First-principles data

In₂BaO₄ [P2₁/c], point defect V_In, Wyckoff 4e, x = 0.44, y = 0.25, z = 0.45
functional: r2SCAN with HSE06 band edges
transition level ε(+2/+3) measured from the VBM: 0.36 eV
transition level ε(+2/+3) measured down from the CBM: 2.35 eV
transition level ε(+1/+2) measured from the VBM: 0.63 eV
transition level ε(+1/+2) measured down from the CBM: 2.08 eV
transition level ε(0/+1) measured from the VBM: 0.88 eV
transition level ε(0/+1) measured down from the CBM: 1.83 eV

aluminium nitride, nearest-neighbor Be_Al–Zn_Al pair
functional: PBE0
transition level ε(0/+1) measured from the VBM: 0.49 eV
transition level ε(−1/0) measured from the VBM: 1.23 eV
transition level ε(−2/−1) measured from the VBM: 2.13 eV

o-hafnium dioxide [Pca2₁], nearest-neighbor La_Hf–Si_Hf pair
functional: HSE06
remark: the host may rearrange around La_Hf–Si_Hf(+1); the host may rearrange around La_Hf–Si_Hf(+2)
transition level ε(+1/+2) measured from the VBM: 0.41 eV
transition level ε(+1/+2) measured down from the CBM: 5.68 eV

Al₄GeO₈ [C2/m], point defect Al_Ge
functional: r2SCAN with HSE06 band edges
remark: further charges may be stable
transition level ε(−1/0) measured from the VBM: 1.94 eV
transition level ε(−1/0) measured down from the CBM: 4.01 eV

Ag₃RbS₂ [C2/m], point defect F_S, 4i position, fractional coordinates 0.2, 0, 0.7
functional: r2SCAN with HSE06 band edges
transition level ε(−1/+1) measured from the VBM: 0.62 eV
transition level ε(−1/+1) measured down from the CBM: 0.53 eV

cubic yttrium(III) oxide, nearest-neighbor F_O–V_Y pair
functional: r2SCAN
remark: the host may rearrange around F_O–v_Y(+2); the host may rearrange around F_O–v_Y(+1)
transition level ε(+1/+2) measured from the VBM: 0.02 eV

RbZn2(HPO4)(PO4) [P-1], O vacancy, site 2i at 0.15 0.61 0.88
functional: DD-RSH-CAM
remark: further charges may be stable; From another starting structure this defect rearranged the whole cell, so a lower form exists, its energies are upper limits, and its levels may be wrong
transition level ε(0/+2) measured from the VBM: 4.74 eV
transition level ε(0/+2) measured down from the CBM: 4.41 eV

AgSbF6 [Ia-3], O on F's site
functional: HSE06
remark: further charges may be stable
transition level ε(−1/0) measured from the VBM: 1.67 eV
transition level ε(−1/0) measured down from the CBM: 2.07 eV

BaSi₇N₁₀ [Pc], point defect C_N, 2a site at (0.46, 0.46, 0.15)
functional: r2SCAN with HSE06 band edges
remark: further charges may be stable
transition level ε(−1/0) measured from the VBM: 2.07 eV
transition level ε(−1/0) measured down from the CBM: 3.21 eV

Y₂K₅Si₄O₁₃F [P2₁/m], point defect Hᵢ
functional: r2SCAN with HSE06 band edges
transition level ε(−1/+1) measured from the VBM: 4.09 eV
transition level ε(−1/+1) measured down from the CBM: 2.08 eV

sinoite (disilicon dinitride oxide), nearest-neighbor Al_Si–O_N pair
functional: PBE0
remark: the host may rearrange around Al_Si–O_N(-2)
transition level ε(−2/0) measured from the VBM: 5.88 eV

SrTe₃O₈ [P4₂/m], point defect S_O, on the crystallographic 8k site with (x, y, z) = (0.19, 0.59, 0.19)
functional: HSE06
transition level ε(0/+4) measured from the VBM: 1.13 eV
transition level ε(0/+4) measured down from the CBM: 2.59 eV

CaAu2O4 [I41/a], Tm on Ca's site
functional: HSE06
remark: further charges may be stable; 4f levels left out
transition level ε(0/+1) measured from the VBM: 2.88 eV
transition level ε(0/+1) measured down from the CBM: 0.47 eV

HgAg₂SiS₄ [I4̄2m], point defect Al_Si
functional: r2SCAN with HSE06 band edges
transition level ε(0/+1) measured from the VBM: 0.03 eV
transition level ε(0/+1) measured down from the CBM: 1.51 eV
transition level ε(−1/0) measured from the VBM: 0.09 eV
transition level ε(−1/0) measured down from the CBM: 1.44 eV

PZT 75/25 [Cm], point defect V_O, 2a site at (0.2, 0, 0.1)
functional: r2SCAN with HSE06 band edges
remark: further charges may be stable; The perfect crystal gains by a distortion that a defect or a carrier set off in another calculation, so it is probably unstable at 0 K, and these numbers are for the undistorted form
transition level ε(0/+2) measured from the VBM: 2.80 eV
transition level ε(0/+2) measured down from the CBM: 1.18 eV

HfMg₂O₄ [C2/m], point defect Hfᵢ
functional: HSE06
transition level ε(+3/+4) measured from the VBM: 3.76 eV
transition level ε(+3/+4) measured down from the CBM: 1.72 eV
transition level ε(+2/+3) measured from the VBM: 4.59 eV
transition level ε(+2/+3) measured down from the CBM: 0.89 eV

β-thallium(I) tellurite, point defect Tl_Te
functional: HSE06
transition level ε(−3/−1) measured from the VBM: 1.81 eV
transition level ε(−3/−1) measured down from the CBM: 1.28 eV

HfBi₂CaO₆ [R3], point defect V_O, crystallographic site 9b, atomic coordinates (0.03, 0.75, 0.61)
functional: DD-RSH-CAM
remark: further charges may be stable
transition level ε(0/+2) measured from the VBM: 3.10 eV
transition level ε(0/+2) measured down from the CBM: 1.86 eV

La₂SrO₄ [Fd3̄m], point defect Oᵢ
functional: r2SCAN with HSE06 band edges
transition level ε(0/+1) measured from the VBM: 0.76 eV
transition level ε(0/+1) measured down from the CBM: 4.38 eV
transition level ε(−2/0) measured from the VBM: 2.46 eV
transition level ε(−2/0) measured down from the CBM: 2.69 eV

Cd₂HgMgS₄ [I4̄2m], point defect Li_Cd
functional: r2SCAN+rVV10 with HSE06 band edges
remark: further charges may be stable
transition level ε(−1/+1) measured from the VBM: 0.35 eV
transition level ε(−1/+1) measured down from the CBM: 1.86 eV

Al₄CaS₇ [Pmn2₁], point defect Mg_Al, crystallographic site 4b, atomic coordinates (0.25, 0.84, 0.73)
functional: HSE06
remark: further charges may be stable
transition level ε(−1/+1) measured from the VBM: 0.83 eV
transition level ε(−1/+1) measured down from the CBM: 3.69 eV

α-quartz SiO2 [P3221], Hf on Si's site next to interstitial F
functional: HSE06
remark: Hf_Si–F_i(+1) can rearrange into a lower defect; the host may rearrange around Hf_Si–F_i(0); Hf_Si–F_i can rearrange into a lower defect; the host may rearrange around Hf_Si–F_i(+1)
transition level ε(0/+1) measured from the VBM: 0.80 eV
transition level ε(0/+1) measured down from the CBM: 6.98 eV

Bi₂Sr₂O₂Se₃ [C2/m], point defect F_O
functional: r2SCAN with HSE06 band edges
transition level ε(−1/+1) measured from the VBM: 1.39 eV
transition level ε(−1/+1) measured down from the CBM: 0.30 eV

Al₇YN₈ [Cm], point defect V_N, 2a site at (0.7, 0, 0.01)
functional: HSE06
remark: further charges may be stable
transition level ε(+2/+3) measured from the VBM: 1.27 eV
transition level ε(+2/+3) measured down from the CBM: 3.26 eV
transition level ε(+1/+2) measured from the VBM: 1.39 eV
transition level ε(+1/+2) measured down from the CBM: 3.14 eV
transition level ε(0/+1) measured from the VBM: 3.98 eV
transition level ε(0/+1) measured down from the CBM: 0.55 eV